Calculated properties

HSE06 gives potassium replacing gallium in beta-gallium oxide (Wyckoff letter i, multiplicity 4, first shell of 6 O, mean neighbour distance 2.00 Å, atoms exchanged with the pure elements) (remark: a lower state may be missing; not checked against measurements) a formation energy with Fermi level in mid gap of 6.43 eV, a most stable charge with Fermi level in mid gap of -2 e, a formation energy with Fermi level at valence band top (charge -1) of 9.04 eV and a formation energy with Fermi level at valence band top (charge -2) of 10.65 eV.
rev-vdW-DF2 with HSE06 band edges predicts that boron replacing oxygen in sapphire (alumina) (each chemical potential set to the energy per atom of the pure element) (remark: not checked against measurements) has a formation energy with Fermi level in mid gap of 10.60 eV and a most stable charge with Fermi level in mid gap of 2 e.